DFT results

Q: What does r2SCAN give for skutterudite cobalt triarsenide [Im-3, cubic]?
A: The ΔH_f is -0.28 eV per atom.

Task: estimate the r2SCAN+rVV10 result for ThCr2Si2-type Co₂ScSi₂.
Answer: atomic volume 13.3 Å³/atom